First-principles data

the gas-phase dissociative ionization e⁻ + EtCp → C5H4⁺ (SMILES [C]1C=CC=C1) + C2H5 + 2 e⁻, parent molecule: ethylcyclopentadienyl radical; ωB97M-V//ωB97X-D3(BJ) (remark: not checked against measurements); 0 K thermochemical limit for the reaction: 13.01 eV
InCl2⁻ formation through loss of neutral AsH3 in DEA to gaseous InCl2(AsH3); PBE0-D3(BJ)//ωB97X-D3(BJ) (remark: not checked against measurements); 0 K thermochemical limit for the reaction: -2.83 eV
gas-phase dissociative electron attachment e⁻ + RuMe(CO) → RuMe⁻ + CO; ωB97M-V//ωB97X-D3(BJ) (remark: not checked against measurements; spin-contaminated); 0 K thermochemical limit for the reaction: 1.15 eV
gas-phase dissociative ionization e⁻ + Ga(dmae) → Ga⁺ + dmae + 2 e⁻, dmae: 2-dimethylaminoethoxo; B2GP-PLYP-D3(BJ)//ωB97X-D3(BJ) (remark: not checked against measurements); 0 K thermochemical limit for the reaction: 10.57 eV
gas-phase dissociative electron attachment e⁻ + InH3(SMe2) → InH2(SMe2)⁻ + H; r²SCAN-D4//ωB97X-D3(BJ) (remark: not checked against measurements); 0 K thermochemical limit for the reaction: 2.00 eV
SO(OH)⁺ + O + 2e⁻ channel in electron ionization of gaseous SO2(OH); ωB97M-V//ωB97X-D3(BJ) (remark: not checked against measurements); 0 K thermochemical limit for the reaction: 12.46 eV
dissociative ionization of gaseous Ge(NH2)4 by electron impact to give Ge(NH2)3 + NH2⁺ + 2 e⁻; PBE0-D3(BJ)//ωB97X-D3(BJ) (remark: not checked against measurements); 0 K thermochemical limit for the reaction: 14.70 eV
the gas-phase dissociative electron attachment e⁻ + ZrCl(NMe2)2 → ZrCl(NMe2) + NMe2⁻; r²SCAN-D4//ωB97X-D3(BJ) (remark: not checked against measurements; a ground state's spin is unsure); 0 K thermochemical limit for the reaction: 3.42 eV